First-principles data

formula; space group; system; method; remark; log10 of the vacancy concentration per host atom required to trap 50% of the He at 100 °C; log10 of the vacancy concentration per host atom required to trap 50% of the He at 400 °C; log10 of the vacancy concentration per host atom required to trap 50% of the He at 800 °C
IrO2; P42/mnm; He trapped at a vacancy of Ir; PBEsol on rescaled r2SCAN geometries; not checked against measurements; -14.1; -7.8; -5.0